Calculations on Sr3Ir2NiO9 (P6_3/mmc) with PBE+U yield a lattice constant a of 5.646 Å and a lattice constant c of 14.15 Å.

With optB88-vdW, we obtain for CaLa2Ti (P-3m1) a density of states within about 0.2 eV of the Fermi level of 1.503 states/eV per atom and a mean Fermi velocity of 2.197 10⁵ m/s.

With DFT-PBE, we obtain for face-centered cubic wolfram a density of states within about 0.2 eV of the Fermi level of 1.290 states/eV per atom and a mean Fermi velocity of 4.718 10⁵ m/s.

Calculations on Mo3InTe3 (P6_3/m) (ε_biax = +1% in the (11-20) plane, all other strains zero) with DFT-PBEsol yield a mean distance to the nearest neighbour of 2.827 Å, a shortest distance from Te to its first shell of neighbours of 2.794 Å and a longest distance from Te to its first shell of neighbours of 2.871 Å.